Computed values

| Formula | Space group | Theory | Remark | Result |
|---|---|---|---|---|
| CaNiIn4 | Cmcm, no. 63 | r2SCAN meta-GGA | not checked against measurements | electron-phonon coupling strength λ 0.309; transport electron-phonon coupling constant λtr along a 0.296; b-axis transport EPC constant 0.319; λtr,c 0.325; ωln (log-averaged phonon frequency) 10.6 meV |
| WNi4 | I4/m, no. 87 | r2SCAN meta-GGA | not checked against measurements | electron-phonon coupling strength λ 0.226; transport electron-phonon coupling constant λtr along a 0.275; λtr,c 0.281; ωln (log-averaged phonon frequency) 21.6 meV |
| monoclinic cobalt monogermanide | - | DFT (PBEsol) | not checked against measurements | electron-phonon coupling strength λ 0.291; xx component of the transport electron-phonon coupling constant λtr (along a) 0.288; λtr along b (yy) 0.247; zz component of the transport electron-phonon coupling constant λtr 0.345; ωln (log-averaged phonon frequency) 17.4 meV |